Calculated properties

Crystal  Symmetry  System  Method  Remark  Substitutional energy [eV]
orthorhombic SnSi₇  Amm2  Al dopant on a Sn site (AlSn), 1 out of 4  LDA  -  0.27
LaTaO4  Cmc21  P substituting for O (site 3 of 4), 1 in 16  GGA-PBE  -  6.88
rhombohedral PbCdTe₂  R-3m  In dopant on a Pb site (InPb), 1 out of 7  r²SCAN  doubtful: it includes the strain energy of another functional's geometry  0.30
monoclinic W₄S₇Se  Cm  P dopant on a S site (PS) (site 4 of 7), 1 out of 14  PBE+D3(BJ)  -  1.76